First-principles data

r2SCAN on HSE06 geometries gives La incorporated on the Zr sublattice in m-ZrO2 (charge +1, spin 1, about C1 symmetry, nucleus: Zr with 7 O at 2.01 to 2.35 Å, 2.13 Å from the atom with the most spin) (remark: a lower, rearranged state exists; the isotropic part is numerically unsure by about 3 MHz; the isotropic part lacks core polarization; in a test radical the isotropic part was over 25% off the all-electron value) an isotropic component of the ⁹¹Zr hyperfine tensor of 5.66 MHz.